MgHgSe2 (C2/c) by r²SCAN => calculated Eg 1.73 eV
monoclinic WMoSiGe3 (Cm, #8) by PBEsol => average DOS within approximately ±0.2 eV of the Fermi level 0.202 states/eV per atom, arithmetic mean of the Voigt and Reuss shear moduli 157.8 GPa, Hill-averaged Young's modulus 372.7 GPa, Voigt-Reuss-Hill Poisson ratio ν_VRH 0.181, longitudinal sound velocity vl (polycrystalline) 6.349 km s⁻¹, polycrystalline transverse sound velocity 3.962 km s⁻¹
cubic TiMnFe4 (F-43m, #216), niobium on the titanium site (NbTi), sublattice concentration 1/4 by MS-PBEl (remark: doubtful) => average DOS within approximately ±0.4 eV of the Fermi level 0.599 states/eV per atom, spin polarization near EF 2.20 %, M_tot per cell 44.74 μB, maximum spin magnetic moment on a single atom 3.706 μB
Zr3TiB2 (Cm) by PBEsol => average volume per atom 15.5 Å3/atom